Computed values

AcBr3 in Cmcm, temperature: 300 | Boltzmann equation in PET-MAD, on a structure that the potential relaxed and DFT didn't | mean phonon thermal conductivity κph at 300 K from the Peierls-Boltzmann equation with a learned interatomic potential: 0.73 W m⁻¹ K⁻¹ | lattice contribution to the thermal conductivity at 300 K, maximum over all directions (Boltzmann transport, machine-learnt potential): 0.90 W m⁻¹ K⁻¹ | lattice contribution to the thermal conductivity at 300 K, minimized over direction (Boltzmann equation, ML interatomic potential): 0.51 W m⁻¹ K⁻¹ | ratio of largest to smallest principal lattice thermal conductivity at 300 K from the phonon Boltzmann equation with a machine-learnt potential: 1.78 | average isotopically pure lattice thermal conductivity at 300 K (BTE, machine-learning potential): 0.73 W m⁻¹ K⁻¹ | mode-averaged relative phonon linewidth ⟨Γ/ω⟩ (MLFF + BTE, 300 K): 5.5 %
TaO2 in P2_1/c, temperature: 300 | Boltzmann equation in PET-MAD, on a structure that the potential relaxed and DFT didn't | mean phonon thermal conductivity κph at 300 K from the Peierls-Boltzmann equation with a learned interatomic potential: 8.95 W m⁻¹ K⁻¹ | lattice contribution to the thermal conductivity at 300 K, maximum over all directions (Boltzmann transport, machine-learnt potential): 11.00 W m⁻¹ K⁻¹ | lattice contribution to the thermal conductivity at 300 K, minimized over direction (Boltzmann equation, ML interatomic potential): 7.63 W m⁻¹ K⁻¹ | ratio of largest to smallest principal lattice thermal conductivity at 300 K from the phonon Boltzmann equation with a machine-learnt potential: 1.44 | average isotopically pure lattice thermal conductivity at 300 K (BTE, machine-learning potential): 8.96 W m⁻¹ K⁻¹ | mode-averaged relative phonon linewidth ⟨Γ/ω⟩ (MLFF + BTE, 300 K): 1.8 %
ZrIrAs in F-43m, temperature: 300 | Boltzmann equation in PET-MAD, on a structure that the potential relaxed and DFT didn't | mean phonon thermal conductivity κph at 300 K from the Peierls-Boltzmann equation with a learned interatomic potential: 8.44 W m⁻¹ K⁻¹ | lattice contribution to the thermal conductivity at 300 K, maximum over all directions (Boltzmann transport, machine-learnt potential): 8.44 W m⁻¹ K⁻¹ | lattice contribution to the thermal conductivity at 300 K, minimized over direction (Boltzmann equation, ML interatomic potential): 8.44 W m⁻¹ K⁻¹ | ratio of largest to smallest principal lattice thermal conductivity at 300 K from the phonon Boltzmann equation with a machine-learnt potential: 1.00 | average isotopically pure lattice thermal conductivity at 300 K (BTE, machine-learning potential): 8.55 W m⁻¹ K⁻¹ | mode-averaged relative phonon linewidth ⟨Γ/ω⟩ (MLFF + BTE, 300 K): 1.0 %
NaInS2 in R-3m, temperature: 300 | Boltzmann equation in PET-MAD (on a structure that the potential relaxed and DFT didn't) | mean phonon thermal conductivity κph at 300 K from the Peierls-Boltzmann equation with a learned interatomic potential: 3.00 W m⁻¹ K⁻¹ | lattice contribution to the thermal conductivity at 300 K, maximum over all directions (Boltzmann transport, machine-learnt potential): 3.40 W m⁻¹ K⁻¹ | lattice contribution to the thermal conductivity at 300 K, minimized over direction (Boltzmann equation, ML interatomic potential): 2.00 W m⁻¹ K⁻¹ | ratio of largest to smallest principal lattice thermal conductivity at 300 K from the phonon Boltzmann equation with a machine-learnt potential: 1.69 | average isotopically pure lattice thermal conductivity at 300 K (BTE, machine-learning potential): 3.00 W m⁻¹ K⁻¹ | mode-averaged relative phonon linewidth ⟨Γ/ω⟩ (MLFF + BTE, 300 K): 3.7 %
La2PtO2 in P-3m1, temperature: 300 | Boltzmann equation in PET-MAD (on a structure that the potential relaxed and DFT didn't) | mean phonon thermal conductivity κph at 300 K from the Peierls-Boltzmann equation with a learned interatomic potential: 4.90 W m⁻¹ K⁻¹ | lattice contribution to the thermal conductivity at 300 K, maximum over all directions (Boltzmann transport, machine-learnt potential): 5.00 W m⁻¹ K⁻¹ | lattice contribution to the thermal conductivity at 300 K, minimized over direction (Boltzmann equation, ML interatomic potential): 4.80 W m⁻¹ K⁻¹ | ratio of largest to smallest principal lattice thermal conductivity at 300 K from the phonon Boltzmann equation with a machine-learnt potential: 1.06 | average isotopically pure lattice thermal conductivity at 300 K (BTE, machine-learning potential): 5.00 W m⁻¹ K⁻¹ | mode-averaged relative phonon linewidth ⟨Γ/ω⟩ (MLFF + BTE, 300 K): 1.9 %
ZrNCl in R-3m, temperature: 300 | Boltzmann equation in PET-MAD, on a structure that the potential relaxed and DFT didn't | mean phonon thermal conductivity κph at 300 K from the Peierls-Boltzmann equation with a learned interatomic potential: 14.51 W m⁻¹ K⁻¹ | average isotopically pure lattice thermal conductivity at 300 K (BTE, machine-learning potential): 15.27 W m⁻¹ K⁻¹ | mode-averaged relative phonon linewidth ⟨Γ/ω⟩ (MLFF + BTE, 300 K): 1.0 % | proportion of lattice thermal conductivity due to interband phonon tunnelling at 300 K (Boltzmann transport, machine-learned interatomic potential): 1 % | proportion of heat-carrying phonon scattering due to 4-phonon interactions at 300 K (Peierls-Boltzmann equation, machine-learning force field): 5 % | phonon mean-free-path at a normalised accumulated thermal conductivity of 0.5 at 300 K (Peierls–Boltzmann equation, ML interatomic potential): 53.0 nm
Hg2CdS2Br2 in I212121, temperature: 300 | Boltzmann equation in PET-MAD, on a structure that the potential relaxed and DFT didn't | mean phonon thermal conductivity κph at 300 K from the Peierls-Boltzmann equation with a learned interatomic potential: 0.40 W m⁻¹ K⁻¹ | lattice contribution to the thermal conductivity at 300 K, maximum over all directions (Boltzmann transport, machine-learnt potential): 0.50 W m⁻¹ K⁻¹ | lattice contribution to the thermal conductivity at 300 K, minimized over direction (Boltzmann equation, ML interatomic potential): 0.34 W m⁻¹ K⁻¹ | ratio of largest to smallest principal lattice thermal conductivity at 300 K from the phonon Boltzmann equation with a machine-learnt potential: 1.47 | average isotopically pure lattice thermal conductivity at 300 K (BTE, machine-learning potential): 0.40 W m⁻¹ K⁻¹ | mode-averaged relative phonon linewidth ⟨Γ/ω⟩ (MLFF + BTE, 300 K): 4.8 %
Th2PON in P3m1, temperature: 300 | Boltzmann equation in PET-MAD, on a structure that the potential relaxed and DFT didn't | mean phonon thermal conductivity κph at 300 K from the Peierls-Boltzmann equation with a learned interatomic potential: 12.26 W m⁻¹ K⁻¹ | lattice contribution to the thermal conductivity at 300 K, maximum over all directions (Boltzmann transport, machine-learnt potential): 12.94 W m⁻¹ K⁻¹ | lattice contribution to the thermal conductivity at 300 K, minimized over direction (Boltzmann equation, ML interatomic potential): 10.89 W m⁻¹ K⁻¹ | ratio of largest to smallest principal lattice thermal conductivity at 300 K from the phonon Boltzmann equation with a machine-learnt potential: 1.19 | average isotopically pure lattice thermal conductivity at 300 K (BTE, machine-learning potential): 12.26 W m⁻¹ K⁻¹ | mode-averaged relative phonon linewidth ⟨Γ/ω⟩ (MLFF + BTE, 300 K): 1.2 %